Computed values

When the reaction Co(Me-amd)2(g) → Co(s) + 2 CH3NCNCH3(g) + C2H4(g) + H2(g) (Me-amd: N,N'-dimethylacetamidinate) is calculated with rev-vdW-DF2 (remark: this method missed its lab check, putting depositions too far uphill), the reaction Gibbs energy at 200 °C with all gaseous species at partial pressures of 1 bar is -0.13 eV. When the reaction 1/2 [RuF5]2(g) + 5/2 N2H4(g) → Ru(s) + 5/2 NHNH(g) + 5 HF(g) is calculated with RPBE//rev-vdW-DF2 (remark: this method missed its lab check, putting depositions too far uphill), the reaction Gibbs energy at 200 °C with all gaseous species at partial pressures of 1 bar is -3.92 eV, the reaction Gibbs energy at 300 °C with all gaseous species at partial pressures of 1 bar is -4.55 eV and the reaction Gibbs energy at 400 °C with all gaseous species at partial pressures of 1 bar is -5.19 eV.